First-principles data

With r2SCAN+rVV10, we obtain for a free-standing (0001) film of 7 cation layers cut from wurtzite (P63mc) GaN (2×2 cell, with 3 × (OH⁻ added on the positive face and H⁺ added on the negative face), doped with 1 Sc for Ga per 35 Å² cell, dopants in the outermost cation layer at the polarization's positive face) (remark: not checked against measurements) an average change in bond vectors upon doping, cation layer 7 counted from the polarization-positive face of 0.00 Å.